Computed values

Calculations on AgRbLi2Te2 in P4mm with GGA-PBEsol yield a formation energy of -0.71 eV per atom.
With GGA-PBEsol, we obtain for VCsAs2Se7 in #5 a formation energy of -0.35 eV per atom.
With GGA-PBEsol, we obtain for VWSi3C5 in #156 a formation energy of 0.11 eV per atom.
Calculations on SnMgS3 in #148 with rev-vdW-DF2 yield a formation energy of -0.91 eV per atom.
Calculations on Hg3Mg3Se4Te2 in #156 with HSE yield a formation energy of -0.77 eV per atom.
With r²SCAN, we obtain for NiCa3N3 in #63 (remark: doubtful: it includes the strain energy of another functional's geometry) a formation energy of -0.74 eV per atom.
With PET-OMat-S+D3(BJ) (machine-learned potential), we obtain for PtSn2S6 in #12 a formation energy of -0.54 eV per atom.
Calculations on Ba3ScFe2O9 in P-3m1 with BEEF-vdW (remark: doubtful: it includes the strain energy of another functional's geometry) yield a formation energy of -2.33 eV per atom.
Calculations on ordered AuAl0.5Ga0.5S2 in #23 with BEEF-vdW (remark: doubtful: it relaxed to a cell whose proportions differ from the given one's by over 8%) yield a formation energy of -0.65 eV per atom.
With GGA-PBEsol, we obtain for CaMgGa4 in P6/mmm a formation energy of -0.34 eV per atom.
Calculations on HfMnGa in I4mm with GGA-PBEsol yield a formation energy of -0.24 eV per atom.
Calculations on SnHgAu2SSe3 in #8 with HSE (remark: doubtful: it includes the strain energy of another functional's geometry) yield a formation energy of -0.17 eV per atom.
Calculations on Sn2In4Ag2Au3Cu in #38 with r²SCAN yield a formation energy of -0.11 eV per atom.
With HSE, we obtain for Au2AgCo2Zn2 in C2/m (remark: doubtful: it relaxed to a cell whose proportions differ from the given one's by over 8%) a formation energy of -0.13 eV per atom.
Calculations on ordered Zn0.25Hg0.75Te in #215 with MACE-MPA-0 (machine-learned potential) yield a formation energy of -0.26 eV per atom.
Calculations on Lu2AsBi in #129 with GGA-PBEsol yield a formation energy of -0.67 eV per atom.